Computed values

ωB97X-D3(BJ) predicts that gaseous V(OH)2⁺ (triplet, cation of: dihydroxovanadium) has a zero point energy (ZPE) of 0.720 eV, a lowest harmonic vibrational frequency of 55 cm⁻¹ and a largest harmonic wavenumber of 3885 cm⁻¹. ωB97X-D3(BJ) gives gaseous SnO(OH)2⁺ (doublet, cation of: dihydroxooxotin) a zero point energy (ZPE) of 0.783 eV, a lowest harmonic vibrational frequency of 137 cm⁻¹ and a largest harmonic wavenumber of 3803 cm⁻¹. ωB97X-D3(BJ) predicts that gaseous InEt2⁺ (singlet, cation of: diethylindium) has a zero point energy (ZPE) of 3.557 eV. ωB97X-D3(BJ) predicts that gaseous AsF4⁻ (singlet, anion of: arsenic tetrafluoride) has a zero point energy (ZPE) of 0.219 eV, a lowest harmonic vibrational frequency of 155 cm⁻¹ and a largest harmonic wavenumber of 668 cm⁻¹. ωB97X-D3(BJ) gives gaseous IrH(PF3)3⁺ (doublet, cation of: hydridotris(trifluorophosphine)iridium) a zero point energy (ZPE) of 1.140 eV. ωB97X-D3(BJ) predicts that gaseous AlF3(OMe2)⁺ (doublet, in loosely held pieces, cation of: (dimethyl ether)trifluoroaluminium) has a zero point energy (ZPE) of 2.332 eV. ωB97X-D3(BJ) predicts that gaseous GeF3Br (name: bromotrifluorogermane) has a zero point energy (ZPE) of 0.229 eV, a lowest harmonic vibrational frequency of 153 cm⁻¹ and a largest harmonic wavenumber of 777 cm⁻¹. ωB97X-D3(BJ) predicts that gaseous Zr(OEt)3⁺ (singlet, cation of: triethoxozirconium) has a zero point energy (ZPE) of 5.787 eV. ωB97X-D3(BJ) predicts that gaseous SnCl3(OSiH3) (name: trichloro(siloxo)tin) has a zero point energy (ZPE) of 0.916 eV. ωB97X-D3(BJ) gives gaseous HfMeF2⁻ (singlet, anion of: difluoro(methyl)hafnium) a zero point energy (ZPE) of 0.977 eV and a largest harmonic wavenumber of 3077 cm⁻¹. ωB97X-D3(BJ) predicts that gaseous ZrF4(CO)⁺ (doublet, in loosely held pieces, cation of: carbonyltetrafluorozirconium) (remark: DFT may falsely share the charge between the ion's pieces) has a zero point energy (ZPE) of 0.399 eV and a largest harmonic wavenumber of 2169 cm⁻¹. ωB97X-D3(BJ) predicts that gaseous PtOF2⁻ (doublet, anion of: difluorooxoplatinum) has a zero point energy (ZPE) of 0.157 eV. ωB97X-D3(BJ) gives gaseous V(SiH3)Cl3 (name: trichloro(silyl)vanadium) a zero point energy (ZPE) of 0.796 eV, a lowest harmonic vibrational frequency of 44 cm⁻¹ and a largest harmonic wavenumber of 2278 cm⁻¹. ωB97X-D3(BJ) gives gaseous Se(NHMe)2⁻ (doublet, in loosely held pieces, anion of: bis(methylamido)selenium) (remark: the ion is at best metastable) a zero point energy (ZPE) of 2.850 eV. ωB97X-D3(BJ) predicts that gaseous CClBr2I⁻ (doublet, anion of: dibromochloroiodomethane) has a zero point energy (ZPE) of 0.170 eV, a lowest harmonic vibrational frequency of 54 cm⁻¹ and a largest harmonic wavenumber of 762 cm⁻¹. ωB97X-D3(BJ) predicts that gaseous GaBr3(CO) (name: tribromo(carbonyl)gallium) has a zero point energy (ZPE) of 0.268 eV, a lowest harmonic vibrational frequency of 45 cm⁻¹ and a largest harmonic wavenumber of 2309 cm⁻¹. ωB97X-D3(BJ) gives gaseous MnBr(CO)5 (name: bromopentacarbonylmanganese) a zero point energy (ZPE) of 1.212 eV. ωB97X-D3(BJ) predicts that gaseous H2S2 (name: disulfane) has a zero point energy (ZPE) of 0.515 eV. ωB97X-D3(BJ) predicts that gaseous Ni(N2)⁻ (doublet, in loosely held pieces, anion of: (dinitrogen)nickel) has a zero point energy (ZPE) of 0.160 eV. ωB97X-D3(BJ) gives gaseous ReH3 (name: rhenium trihydride) (remark: a ground state's spin is unsure) a zero point energy (ZPE) of 0.435 eV. ωB97X-D3(BJ) gives gaseous RhMeF2⁻ (doublet, anion of: difluoro(methyl)rhodium) a zero point energy (ZPE) of 1.053 eV, a lowest harmonic vibrational frequency of 40 cm⁻¹ and a largest harmonic wavenumber of 3106 cm⁻¹. ωB97X-D3(BJ) predicts that gaseous FeO2 (name: iron dioxide) (remark: a ground state's spin is unsure) has a zero point energy (ZPE) of 0.141 eV. ωB97X-D3(BJ) gives gaseous SeCl⁺ (triplet, cation of: selenium monochloride) a zero point energy (ZPE) of 0.035 eV and a harmonic frequency of 557 cm⁻¹. ωB97X-D3(BJ) predicts that gaseous MoOClI⁻ (doublet, anion of: chloroiodooxomolybdenum) has a zero point energy (ZPE) of 0.125 eV. ωB97X-D3(BJ) predicts that gaseous HfCp(OH)2⁺ (singlet, cation of: (cyclopentadienyl)dihydroxohafnium) has a zero point energy (ZPE) of 3.027 eV. ωB97X-D3(BJ) predicts that gaseous InF2I⁻ (doublet, anion of: difluoroiodoindium) has a zero point energy (ZPE) of 0.093 eV. ωB97X-D3(BJ) predicts that gaseous Cu(PF3) (name: (trifluorophosphine)copper) has a zero point energy (ZPE) of 0.257 eV, a lowest harmonic vibrational frequency of 39 cm⁻¹ and a largest harmonic wavenumber of 910 cm⁻¹. ωB97X-D3(BJ) predicts that gaseous GeCl(NMe2)⁺ (doublet, cation of: chloro(dimethylamido)germanium) has a zero point energy (ZPE) of 2.226 eV. ωB97X-D3(BJ) predicts that gaseous Fe(iPr-amd)⁺ (quintet, cation of: (N,N'-diisopropylacetamidinato)iron) has a zero point energy (ZPE) of 6.699 eV. ωB97X-D3(BJ) gives gaseous AlI3⁻ (doublet, anion of: aluminium triiodide) a zero point energy (ZPE) of 0.070 eV. ωB97X-D3(BJ) gives gaseous HfCpH⁻ (doublet, anion of: (cyclopentadienyl)hydridohafnium) a zero point energy (ZPE) of 2.360 eV. ωB97X-D3(BJ) predicts that gaseous TeOF4⁻ (doublet, anion of: tetrafluorooxotellurium) has a zero point energy (ZPE) of 0.273 eV, a lowest harmonic vibrational frequency of 120 cm⁻¹ and a largest harmonic wavenumber of 913 cm⁻¹.